First-principles data

When Al3AsSe2S in Cm is calculated with DD-RSH-CAM with spin-orbit coupling, the theoretical band-gap energy is 2.99 eV.

When Rb2ErGaF6 in Fm-3m (gap: G0W0) is calculated with the Bethe-Salpeter equation (on r²SCAN's bands), the BSE binding energy of the lowest singlet exciton is 1.309 eV, the first bright exciton energy above S_1 is 0.000 meV, the energy of the first non-dark singlet exciton relative to the lowest singlet is 0.000 meV, the total oscillator strength per unit volume of the lowest-energy bright exciton is 7.88 per nm³, the oscillator strength f of the lowest-energy bright exciton, maximized over light polarization is 7.9 per nm³ and the exciton singlet–triplet splitting is 1528.6 meV.

When barium telluride (BaTe3) in P-421m (temperature: 600, bands: hse06, carriers: holes, doping: 19) is calculated with AMSET without the carriers' screening of phonons (r²SCAN's bands fitted to HSE06's, with spin-orbit coupling), the Seebeck coefficient calculated with AMSET at 600 K and a hole concentration of 10¹⁹ cm⁻³ is 554 μV/K, the peak thermoelectric power factor (PF) for holes calculated with AMSET at 600 K is 13.3 μW/(cm K²), the (S²σ)_max for hole doping along the highest-PF axis (AMSET, T = 600 K) is 16.1 μW/(cm K²), the best-to-worst-axis S²σ ratio at 600 K from AMSET, at the hole concentration that maximises the best-axis S²σ is 2.1 and the dimensionless figure of merit at 600 K, optimized over hole concentration, for an assumed phonon thermal conductivity is 0.61.

When LaBi3Ge3Se3S9 in R3c is calculated with DFT-r2SCAN, the ρ is 5.33 g cm⁻³, the decomposition energy ΔE_d (compound minus competing phases) is 46 meV per atom and the cohesion energy is 3.64 eV atom⁻¹.

We ran r²SCAN+rVV10, with independent particles on Ge3Se2S in P-3m1 and found that its imaginary refractive index k of the film at 365 nm is 2.28 and its film refractive index at 365 nm is 3.70.

When HgMo3S6 in P6322 is calculated with r²SCAN+rVV10, the volume is 23.3 Å³/atom.

We ran DFT-r2SCAN on scandium titanium nitride (Sc3TiN4) in Pm-3m and found that its ρ is 4.58 g cm⁻³, its decomposition energy ΔE_d (compound minus competing phases) is 23 meV per atom, its cohesion energy is 6.59 eV atom⁻¹ and its total DOS at the Fermi energy is 0.16 per eV per atom.

We ran Boltzmann equation in PET-MAD, on a structure that the potential relaxed and DFT didn't on K2MgGeO4 in Pca21 (temperature: 300) and found that its average phonon linewidth as a percentage of frequency at room temperature from a BTE calculation with a machine learning potential (MLP) is 9.60 %.

When the (01-12) surface of Li5BaYCdBi2Sb2 in P3m1 is calculated with DFT-r2SCAN, the E_surf is 0.48 J/m^2.

When delafossite CuScO2 in R-3m is calculated with r²SCAN+U, quasi-harmonic to first order, the orientation-averaged CLTE at room temperature calculated with r²SCAN+U is 4.0 10⁻⁶/K, the mean α_L (r²SCAN+U, 300–1000 K) is 5.4 10⁻⁶/K, the thermodynamic Grüneisen parameter at room temperature from r2SCAN with a Hubbard U correction is 0.65, the r2SCAN+U thermal pressure coefficient at room temperature is 1.65 MPa/K, the α_a(300 K) from r2SCAN+U is 5.9 10⁻⁶/K and the α_b at room temperature from r2SCAN+U is 5.9 10⁻⁶/K.

When cobalt gold oxide (CoAuO2) in R-3m (wavelength: 530, thickness: 600, diameter: 10, bias: 0.5, gap: HSE06, bands: semilocal) is calculated with AMSET (on r²SCAN+U's bands), the μ_e in the photodiode is 372.9 cm2/V·s and the mobility μ_p of holes in the photodiode material is 306.6 cm2/V·s.

We ran DFT-PBEsol on niobium nitride (Nb5N6) in P63/mcm and found that its net magnetic moment μ is 0.00 μB per atom.

When RuTeSe in P213 (share: 6) is calculated with r²SCAN0 with 6% exact exchange, the band gap E_g calculated with the r2SCAN0 hybrid functional at 6% Fock exchange is 0.90 eV.

We ran r²SCAN+rVV10 on copper scandium selenide (Cu9Sc5Se12) in Cm (temperature: 300) and found that its phonon thermal conductivity along the c axis at room temperature from r2SCAN Boltzmann transport calculations is 0.89 W/mK.

When HfSF in P213 is calculated with DFT-r2SCAN, the ρ is 7.75 g cm⁻³, the decomposition energy ΔE_d (compound minus competing phases) is 432 meV per atom, the cohesion energy is 5.71 eV atom⁻¹ and the total DOS at the Fermi energy is 0.18 per eV per atom.

We ran r²SCAN, for the best-conducting or the mean polarisation on Mg5Hf7Zr2N14 in C2/m and found that its energy of the first plasmon for the polarisation of highest conductivity or averaged over polarisations is 1.92 eV.

When the (110) surface plane of ScTiRuRh intermetallic in F-43m is calculated with DFT-r2SCAN, the E_surf is 2.17 J/m^2.

When WAs2Te2 in R3m is calculated with r²SCAN+rVV10, the E_form is -0.05 eV atom⁻¹.

We ran DFT-r2SCAN on the (310) surface plane of tantalum ruthenium carbide (TaRu3C) in Pm-3m and found that its work function is 4.50 eV.

When MgZnMnTi3O8 in R3m is calculated with DFT-r2SCAN, the net magnetic moment μ is 0.21 μB per atom.

We ran DFT-r2SCAN on Pd2Be intermetallic in R-3m and found that its volume is 12.8 Å³/atom.

We ran r²SCAN+rVV10 on the (121) Ga3OCl5 surface in P-1 and found that its E_surf is 0.14 J/m^2.

We ran HSEsol on Li2Ti3Pd2AuIn3 in I4mm and found that its ρ is 8.17 g cm⁻³ and its decomposition energy ΔE_d (compound minus competing phases) is 76 meV per atom.

We ran r²SCAN+U on HgNiMn2O6 in R-3 (remark: the magnetic order is undecided) and found that its net magnetic moment μ is 0.40 μB per atom.